DFT results

1. ZrCl4 adsorbate on the clean (0001) surface of cobalt, molecular adsorption, coverage 1.19 nm⁻²: rev-vdW-DF2 shortest bond length between an Zr atom of the adsorbate and an Co atom of the surface 2.26 angstrom